{"compound": "free-standing (001) slab of monoclinic (P21/c) Hf0.5Zr0.5O2 with 8 cation layers", "system": "layer-by-layer Hf/Zr alternation, 2 O per surface exchanged for F (2 F per O) in a 27 Å² cell", "method": "HSE06 on r²SCAN+rVV10 geometries", "remark": "not checked against measurements; the k-mesh can miss a band edge", "bulk-based electron affinity of the surface with the higher vacuum level [eV]": 4.91, "bulk-referenced electron affinity (lower-vacuum-level side) [eV]": 4.80}
{"compound": "gas-phase dissociation TaO(OMe)⁻ → TaO + OCH3⁻", "method": "ωB97M-V//ωB97X-D3(BJ)", "remark": "not checked against measurements", "dissociation energy (T = 0 K) [eV]": 4.16}
{"compound": "rearranged fluorinated m-HfO2(-111) with surface F, after 3.1 O/nm² are each replaced by 2 F", "system": "lateral cell area of 1.31 nm²", "method": "r²SCAN+rVV10", "remark": "a rebuilt layer, which a real surface needn't reach", "vacuum-referenced VBM of the slab's upper half [eV]": -9.95, "conduction band edge of the slab's upper half on the absolute (vacuum) scale [eV]": -4.31}
{"compound": "the reaction AlCl* + H* → Al* + HCl* on Ir(111)", "method": "harmonic transition-state theory on optB88-vdW//rev-vdW-DF2", "remark": "the same calculation in rev-vdW-DF2 missed its lab check on barriers; no saddle was found on the path", "base-10 logarithm of the per-site forward rate constant in s⁻¹ at 200 °C and unit coverages": -9.5, "base-10 logarithm of the per-site forward rate constant in s⁻¹ at 300 °C and unit coverages": -5.3, "base-10 logarithm of the per-site forward rate constant in s⁻¹ at 400 °C and unit coverages": -2.3, "log10 of the backward rate constant in site⁻¹ s⁻¹ at 300 °C and unit coverages": 13.1}